Compound & Functional & hop reaction energy (E$_{FS}$ − E$_{IS}$) [eV] \\
\hline
C jump from O to NH (replacing O) across Hf (replacing Si⁴⁺) in Si(110)/SiO$_{2}$ interface model A (site 10, Si-O-Si bond angles of 131° and 138°) & PET-MAD (a learned potential) & -1.60 \\
P migration along the Si¹⁺–Si²⁺–O path at the Si(110)/SiO$_{2}$ interface under -1.2% strain (model C, entry 38, Si–Si bond length 2.36 Å, Si–O–Si angle 139°) & HSE06 & 0.290 \\
Ge hopping along Si⁰-Si³⁺-O at a Si(110)/SiO2 interface, model D (entry 12: Si-Si 2.36 Å, Si-O-Si 127°) & HSE06 (CP2K, on a learned potential's structure, auxiliary basis: admm-tz2p) & 3.89 \\
B migration along the Si⁰–Si³⁺–S path (S substituting for O) at the Si(110)/SiO$_{2}$ interface (model E, entry 4, Si–Si bond length 2.34 Å, Si–O–Si bond angle 124°) under -3.0% strain in the +1 charge state & r2SCAN (VASP, on a learned potential's structure) & 0.03 \\
Si⁰–Si²⁺–O pathway for silicon migration (entry 3, Si–Si distance of 2.40 Å and Si–O–Si angle of 126°) in model A of the interface between (001) silicon and SiO$_{2}$ at +3.2% strain & HSE06 & 0.05 \\
O–Si(IV)–O hopping pathway for lithium at the interface between Si(001) and SiO$_{2}$ (structure B, total charge +1, around site 22, Si–O–Si bridges of 150° and 152°) & r2SCAN (CP2K, on a learned potential's structure, repeats: 2x2x1) & -0.470 \\
Na hopping along Si²⁺-O-Si²⁺ at a Si(001)/SiO2 interface, model B (across 15: Si-O-Si 143°) with charge +1 & r2SCAN (VASP, relaxed, arrangements: 3) & -0.01 \\
Ge jump along Si⁰→Ge→CH$_{2}$ (Si³⁺ replaced by Ge, O by CH$_{2}$) in SiO$_{2}$/Si(110) interface structure G (entry no. 8, r(Si–Si) = 2.37 Å, θ(Si–O–Si) = 130°) strained by +4.0% & HSE06 & -0.150 \\